Simulation summary

r²SCAN run on LaPdSbO6 (P312), T/K = 600 finished: lattice thermal conductivity (a) = 4.9 W/(m K), lattice thermal conductivity (b) = 4.9 W/(m K), lattice thermal conductivity (c) = 3.5 W/(m K)
r²SCAN run on MnP-type PdGe (Pnma) finished: percent change of axes for 1 percent of volume (a) = 0.29, percent change of axes for 1 percent of volume (b) = 0.42, percent change of axes for 1 percent of volume (c) = 0.29
HSE06+SOC run on BaPt2P3 (P2_1/c) finished: undoped Seebeck coefficient (best conducting, 300 K) = 310 μV/K, undoped Seebeck coefficient (best conducting, 600 K) = 137 μV/K, undoped Seebeck coefficient (best conducting, 900 K) = 68 μV/K, undoped Seebeck coefficient (second, 300 K) = 252 μV/K, undoped Seebeck coefficient (second, 600 K) = 201 μV/K, undoped Seebeck coefficient (second, 900 K) = 129 μV/K
HSE06+SOC run on YAlO3 (Pnma), conduction-band electrons finished: Seebeck coefficient at 300 K (doping 1e+18 per cm³) = -625 μV/K, Seebeck coefficient at 300 K (doping 1e+19 per cm³) = -427 μV/K, Seebeck coefficient at 300 K (doping 1e+20 per cm³) = -230 μV/K, Seebeck coefficient at 300 K (doping 1e+21 per cm³) = -64 μV/K
r²SCAN run on InNbO4 (C2/m) finished: highest phonon frequency = 990 cm-1, highest longitudinal phonon frequency at gamma = 990 cm-1, mean phonon frequency = 361 cm-1, Debye temperature of the mean phonon frequency = 692 K, widest phonon gap = 0 cm-1, zero point energy = 67.1 meV/atom
r²SCAN run on Cs2PdC2 (P-3m1), T/K = 300 finished: lattice thermal conductivity within one 100 nm grain (a) = 0.96 W/(m K), lattice thermal conductivity within one 100 nm grain (b) = 0.96 W/(m K), lattice thermal conductivity within one 100 nm grain (c) = 9.9 W/(m K)
r²SCAN and r²SCAN+rVV10 run on BeSb2 (C2/c) finished: electronic permittivity = 14.9, ionic permittivity = 0.12, refractive index = 3.86, birefringence = 0.074, reflectance below the gap = 0.347, electronic polarisability = 15.2 Å³ per formula unit
r²SCAN run on Sc8Te3 (C2/m) finished: net moment = 0.0 μB per atom